When one N2 molecule in methylated silica glass (SiCOH) with three Si atoms per methyl group (simulation cell Si₃₀C₁₀O₅₅H₃₀) (at one cell's bottleneck, centred 2.17 Å from the nearest atom of the undisturbed glass, closest contact N to H 2.44 Å) is calculated with PBE0-D3(BJ) on r2SCAN+rVV10 geometries (remark: not checked against measurements; the glass is a bond-switching model; what the saddle joins is unconfirmed; the barrier is only a lower bound for its path), the energy barrier for permeation from the gas phase to the highest saddle point on the most favourable path through the glass is 0.48 eV and the activation energy for diffusion, from the most stable site to the top of the easiest path through the glass is 0.76 eV.

We ran r2SCAN on r2SCAN+rVV10 geometries on one HCl molecule in a-SiO₂ (1 OH per 6 Si, Si₃₆O₇₅H₆ supercell) (at one cell's bottleneck, in a ring of 10 Si and 10 O atoms, centred 2.24 Å from the nearest atom of the undisturbed glass, closest contact H to O 2.12 Å) (remark: not checked against measurements; the glass is a bond-switching model) and found that its energy barrier for permeation from the gas phase to the highest saddle point on the most favourable path through the glass is 0.73 eV and its activation energy for diffusion, from the most stable site to the top of the easiest path through the glass is 0.97 eV.